Computed values

[WO$_{3}$(C$_{2}$H$_{4}$O$_{2}$)(H$_{2}$O)]²⁻ dissolved in water, distorted octahedral, singlet, ligand bound by 2 alcohol O; ligand, in any protonation state: ethylene glycol by ωB97M-V/SMD//B3LYP-D4 with no outer waters => intrinsic atomic orbital charge on W 1.97 e, intrinsic atomic orbital charge on the ethylene glycol ligand -1.20 e, mean intrinsic atomic orbital charge per oxo ligand -0.94 e, intrinsic atomic orbital charge on the water ligand 0.05 e, intrinsic atomic orbital charge on the most positive H 0.413 e